compound, system, method, Wiberg bond index of the Ge–O bond to the leaving group, intrinsic atomic orbital partial charge on the central germanium atom [e], partial charge on the leaving oxygen from intrinsic atomic orbital analysis [e], Wiberg bond index (WBI) for the new Ge-F bond
the first intermediate in the aqueous cleavage of the Ge-O bond of GeCl3-OGeH3 (a cluster model of GeO2) by F⁻, "3 further explicit waters, etchant at 1 mol/L, associative path; at this point: adduct", ωB97M-V/SMD//B3LYP-D4, 0.72, 1.31, -0.89, 0.48